La₂FeGaO₆ (lanthanum iron gallium oxide) (#14); DFT-HSE06; calculated Eg^dir: 3.71 eV; bandgap calculated with spin–orbit coupling (SOC): 3.70 eV
Te₂Br₂Cl₂ (#1); DFT-HSE06; calculated Eg^dir: 2.04 eV; bandgap calculated with spin–orbit coupling (SOC): 1.69 eV
Y₄Ga₂O₉ (yttrium gallium oxide) (#14); DFT-HSE06; calculated Eg^dir: 5.36 eV; bandgap calculated with spin–orbit coupling (SOC): 5.36 eV; density: 5.06 g/cc; formation energy ΔEcp relative to the most competing phases: 21 meV/atom
CaNbF₆ (calcium niobium fluoride) (#166); DFT-HSE06; calculated Eg^dir: 2.36 eV
rhombohedral BiAlO₃; r2SCAN+rVV10; calculated Eg^dir: 3.43 eV
CuHg₂GaS₄ (copper mercury gallium sulfide) (#82); DFT-HSE06; calculated Eg^dir: 1.02 eV; bandgap calculated with spin–orbit coupling (SOC): 1.01 eV; density: 6.21 g/cc; formation energy ΔEcp relative to the most competing phases: 7 meV/atom
La₂Te₄O₁₁ (#15); DFT-HSE06; calculated Eg^dir: 4.87 eV
Rb₂SiP₂ (#72); DFT-HSE06; calculated Eg^dir: 2.55 eV; bandgap calculated with spin–orbit coupling (SOC): 1.94 eV; density: 2.89 g/cc; formation energy ΔEcp relative to the most competing phases: -125 meV/atom